Computed values

At the optB88-vdW//r2SCAN+rVV10 level, tetrakis(dimethylamido)hafnium adsorbed on a full inhibitor layer of butylamine (bound by BuNH2 → C4H10N* + ½ H2; 6.1 per nm²), less one molecule per cell, on clean Cu(111) (cell footprint 1.48 nm²) (remark: not checked against measurements) shows a ΔE_ads for the molecularly adsorbed state (negative = stable) of -0.86 eV. According to rev-vdW-DF2//r2SCAN+rVV10, Mo(CO)6 adsorbed on a full inhibitor layer of methanesulfonic acid (bound by MeSO3H + NH2* → CH3SO3* + NH3; 3.4 per nm²), less one molecule per cell, on amorphous Si3N4, surface groups: 4.3 NH2/nm² + 4.3 NH/nm² (cell footprint 1.16 nm²) (remark: not checked against measurements; one patch of a glass that a learned potential made; the slab has a lower form) has a ΔE_ads for the molecularly adsorbed state (negative = stable) of -0.58 eV. According to r2SCAN+rVV10, H2O adsorbed on a full inhibitor layer of trimethoxy(propyl)silane (bound by Si(nPr)(OMe)3 + H* → SiC5H13O2* + CH4O; 2.8 per nm²) on amorphous SiO2 with 4.1 OH per nm² (1.45 nm² cell) (remark: this method missed its lab check on layers' densities and losses; one patch of a glass that a learned potential made; the slab has a lower form) has a ΔE_ads for the molecularly adsorbed state (negative = stable) of -0.46 eV. At the r2SCAN+rVV10 level, bis(ethylcyclopentadienyl)ruthenium adsorbed on a full inhibitor layer of 1-hexyne (bound by BuCCH → C6H9* + ½ H2; 6.3 per nm²) on clean Ru(0001) (cell footprint 1.57 nm²) (remark: not checked against measurements) shows a ΔE_ads for the molecularly adsorbed state (negative = stable) of -0.60 eV. According to rev-vdW-DF2//r2SCAN+rVV10, H2 adsorbed on a full inhibitor layer of CF3COOH (bound by CF3COOH + OH* → C2O2F3* + H2O; 3.6 per nm²) on a-Al2O3 (7.2 OH/nm²) (cell footprint 1.11 nm²) (remark: r2SCAN+rVV10 missed its lab check on layers' densities and losses; one patch of a glass that a learned potential made; the slab has a lower form) has a ΔE_ads for the molecularly adsorbed state (negative = stable) of -0.12 eV. At the r2SCAN+rVV10 level, trichloro(cyclopentadienyl)hafnium adsorbed on a full inhibitor layer of acetic acid (bound by AcOH → C2H3O2* + ½ H2; 7.4 per nm²), less one molecule per cell, on clean W(110) (cell footprint 1.48 nm²) (remark: not checked against measurements; a better pose may have been missed) shows a ΔE_ads for the molecularly adsorbed state (negative = stable) of -0.42 eV. According to r2SCAN+rVV10, H2 adsorbed on TiN(111), with a full layer of O in the places of the next N, and H on one O in three, carrying the product of O-H* + RuO4 → O* and (RuO4·H)* (cell footprint 0.93 nm²) (remark: not checked against measurements; a structure isn't fully relaxed; includes a rearrangement of the surface; the adsorbed molecule has a nearly broken bond; the reference surface relaxed to a lower form) has a ΔE_ads for the molecularly adsorbed state (negative = stable) of -1.09 eV. At the r2SCAN+rVV10 level, dimethylbis(methylcyclopentadienyl)hafnium adsorbed on a full inhibitor layer of aniline (bound by aniline + OH* → C6H6N* + H2O; 4.2 per nm²) on a-HfO2 (6.7 OH/nm²) (cell footprint 1.19 nm²) (remark: not checked against measurements; crowded by its periodic images; one patch of a glass that a learned potential made) shows a ΔE_ads for the molecularly adsorbed state (negative = stable) of -0.71 eV. At the rev-vdW-DF2//r2SCAN+rVV10 level, MoCl5 adsorbed on a full inhibitor layer of acetylacetone (enol) (bound by Hacac → C5H7O2* + ½ H2; 3.3 per nm²) on clean Mo(110) (cell footprint 1.54 nm²) (remark: not checked against measurements; the adsorbed precursor is ionized, so this holds only at about one per cell) shows a ΔE_ads for the molecularly adsorbed state (negative = stable) of -1.47 eV.